Calculated properties

1. Zr3La2CaSr2O12 (P1): DFT (r2SCAN) ΔH_f -3.6 eV per atom
2. ZnCuAgSiTe4 (I-4): HSE06+D3 ΔH_f -0.2 eV per atom